{"formula": "Ba2SrPd9", "sg": "C2/m, monoclinic", "xc": "r²SCAN", "lattice parameter a [Å]": 9.564, "lattice parameter b [Å]": 5.522, "length of lattice vector c [Å]": 9.648}
{"formula": "HfOsP", "sg": "P31m, trigonal", "case": "neutral Os on the Hf site (Os_Hf), 27-atom host supercell, chemical potentials taken from the elemental phases", "xc": "r²SCAN", "formation energy E_f [eV]": 3.24}
{"formula": "Mg2GaAl3O8", "sg": "R3m, rhombohedral", "case": "N substitutional on O (N_O) (next to 3 Al and 1 Mg), 1/32 substitution", "xc": "GGA-PBEsol", "total spin moment m_s of the cell [Bohr magnetons]": 1, "largest local magnetic moment (spin contribution) [Bohr magnetons]": 0.534}
{"formula": "CdS (cadmium sulfide)", "sg": "P4_2/mnm, tetragonal", "case": "(110) surface, 7.5 Å thick", "xc": "HSE", "electron work function [eV]": 4.89, "experiment": "CdS (wurtzite, P63mc): work function 4.4 eV (n-type)"}
{"formula": "Nb2MoW3Cr2N4", "sg": "I4mm, tetragonal", "xc": "r²SCAN", "net magnetization [Bohr magnetons per atom]": 0.32}
{"formula": "Sr2NbO4", "sg": "I4/mmm", "case": "In substituting for Nb, 1 in 5", "xc": "r²SCAN+rVV10", "average DOS within approximately ±0.4 eV of the Fermi level [states/eV per atom]": 0.259}
{"formula": "MnPd4Al5", "sg": "P4/mmm, tetragonal", "xc": "r²SCAN", "formation energy per atom [eV/atom]": -0.77}
{"formula": "La3Al2Tl2Sn2", "sg": "Cm", "xc": "TM", "average DOS within approximately ±0.4 eV of the Fermi level [states/eV per atom]": 0.397}
{"formula": "Ca4Zr3TaN8", "sg": "R-3m, rhombohedral", "case": "W substitutional on Zr (W_Zr), 1/6 substitution", "xc": "HSE", "ΔE_sub [eV]": 4.16}
{"formula": "GeS2", "sg": "P42/nmc", "case": "C substituting for S, 1 in 16", "xc": "rev-vdW-DF2", "total spin moment m_s of the cell [Bohr magnetons]": 1.998, "largest local magnetic moment (spin contribution) [Bohr magnetons]": 0.782}
{"formula": "ScZn3InO6", "sg": "R3m, rhombohedral", "case": "neutral vacancy on the Zn sublattice (V_Zn) (site 3 of 3), 33-atom host supercell, chemical potentials taken from the elemental phases", "xc": "r²SCAN+rVV10", "remark": "doubtful: the cell, or its vacuum, may be too small for this result", "formation energy E_f [eV]": 5.53}
{"formula": "Cs2Rb2HgBi2(11-20) slab", "sg": "R-3m, rhombohedral", "case": "15.9 Å thick", "xc": "MS0", "E_vac − E_CBM [eV]": 2.22}
{"formula": "Zr3Co8Zn", "sg": "Cm, monoclinic", "case": "neutral vacancy on the Zr sublattice (V_Zr) (next to 12 Co and 4 Zr), cell size N_atoms = 36", "xc": "r²SCAN", "average DOS within approximately ±0.4 eV of the Fermi level [states/eV per atom]": 0.874, "spin polarization P close to the Fermi level [%]": -42.06, "total spin moment m_s of the cell [Bohr magnetons]": 30.14, "largest local magnetic moment (spin contribution) [Bohr magnetons]": 1.743}
{"formula": "HfFeGe", "sg": "I4/mmm", "case": "(100) surface, 7.5 Å film", "xc": "r²SCAN", "average DOS within approximately ±0.2 eV of the Fermi level [states/eV per atom]": 0.785, "spin polarization P close to the Fermi level [%]": -15.82, "largest local magnetic moment (spin contribution) [Bohr magnetons]": 2.657}
{"formula": "In2PAs", "sg": "P-6m2", "case": "(11-20) surface, 9.7 Å film", "xc": "PBEsol+D3(BJ)", "remark": "doubtful", "average DOS within approximately ±0.2 eV of the Fermi level [states/eV per atom]": 0.417}
{"formula": "ScFe4Ga4Al4", "sg": "I4/mmm, tetragonal", "case": "neutral Fe on the Ga site (Fe_Ga), cell size N_atoms = 26", "xc": "HISS", "average DOS within approximately ±0.4 eV of the Fermi level [states/eV per atom]": 0.260, "spin polarization P close to the Fermi level [%]": -20.12, "total spin moment m_s of the cell [Bohr magnetons]": 22.29, "largest local magnetic moment (spin contribution) [Bohr magnetons]": 3.089}
{"formula": "Pb2ZrSnO6", "sg": "R3, rhombohedral", "xc": "GGA-PBEsol", "formation energy per atom [eV/atom]": -2.06}
{"formula": "WReS4", "sg": "Pmmn, orthorhombic", "xc": "HSEsol", "theoretical energy gap [eV]": 0.00}
{"formula": "Mg2CdHgTe4", "sg": "Amm2, orthorhombic", "case": "neutral vacancy on the Mg sublattice (V_Mg), cell size N_atoms = 32", "xc": "DD-RSH-CAM", "remark": "doubtful: a hybrid seldom loses a moment, so this one has probably kept a false state from its start", "theoretical width of the largest electronic gap close to E_F [eV]": 1.400, "theoretical energy gap between occupied and unoccupied states [eV]": 0.000, "total spin moment m_s of the cell [Bohr magnetons]": 0.000, "largest local magnetic moment (spin contribution) [Bohr magnetons]": 0.000}
{"formula": "W6PtNi", "sg": "P4/mmm, tetragonal", "xc": "r²SCAN", "lattice parameter a [Å]": 3.937, "length of lattice vector c [Å]": 7.789}
{"formula": "beta-osmium tetraphosphide", "xc": "HSE", "photon energy at which the absorption coefficient reaches 10 μm⁻¹ [eV]": 2.588, "reflectance (589 nm) [%]": 37.40, "index of refraction n for 589 nm light": 4.149, "extinction coefficient κ (λ = 589 nm)": 0.005, "index of refraction n for 193 nm light": 2.717, "extinction coefficient κ (λ = 193 nm)": 3.149}
{"formula": "ScZrRh2", "sg": "P4/mmm, tetragonal", "case": "Nb substitutional on Sc (Nb_Sc), 1/8 substitution", "xc": "r²SCAN+SOC", "average DOS within approximately ±0.4 eV of the Fermi level [states/eV per atom]": 0.660}
{"formula": "CrMo3C2N2", "sg": "P3m1", "case": "(11-20) surface, 7.0 Å film", "xc": "DFT-LDA", "average DOS within approximately ±0.2 eV of the Fermi level [states/eV per atom]": 0.696, "largest local magnetic moment (spin contribution) [Bohr magnetons]": 0.000}
{"formula": "Sc2IrAl(110) slab", "sg": "P4/mmm, tetragonal", "case": "11.6 Å thick", "xc": "GGA-PBEsol", "electron work function [eV]": 4.04}
{"formula": "TaRuRh2", "sg": "P4/mmm, tetragonal", "case": "Ir substitutional on Ru (Ir_Ru), 1/8 substitution", "xc": "r²SCAN", "ΔE_sub [eV]": -0.74}
{"formula": "CaInAlS4", "sg": "Cmcm, orthorhombic", "xc": "r²SCAN", "lattice parameter a [Å]": 7.553, "lattice parameter b [Å]": 11.59, "length of lattice vector c [Å]": 7.733}
{"formula": "elpasolite Rb2NaVF6", "case": "neutral Na self-interstitial (Na_i), cell size N_atoms = 30", "xc": "HSE", "average DOS within approximately ±0.4 eV of the Fermi level [states/eV per atom]": 0.134, "spin polarization P close to the Fermi level [%]": 100, "total spin moment m_s of the cell [Bohr magnetons]": 7, "largest local magnetic moment (spin contribution) [Bohr magnetons]": 2.097}
{"formula": "SnGe3Se3Te", "sg": "R3m, rhombohedral", "case": "Sb substitutional on Sn (Sb_Sn), 1/4 substitution", "xc": "GGA-PBEsol", "ΔE_sub [eV]": 1.07}
{"formula": "Ta2CoRu3", "sg": "R-3m, rhombohedral", "xc": "PET-OMat-S (machine-learned potential)", "bulk elastic modulus [GPa]": 255}
{"formula": "KBiS2", "sg": "P-3m1", "case": "neutral Bi vacancy, 36-atom cell", "xc": "WC", "remark": "doubtful: the moment doesn't fit the electron count, so bands are partly filled on this k-mesh", "total spin moment m_s of the cell [Bohr magnetons]": 2.75, "largest local magnetic moment (spin contribution) [Bohr magnetons]": 0.212}
{"formula": "Pb2STe", "case": "2D form", "xc": "GGA-PBEsol", "remark": "doubtful: it relaxed to a cell whose proportions differ from the given one's by over 8%", "E_vac − E_CBM [eV]": 3.24}
{"formula": "La2Ag4ZnAl3", "sg": "C222, orthorhombic", "xc": "GGA-PBEsol", "average DOS within approximately ±0.4 eV of the Fermi level [states/eV per atom]": 0.677}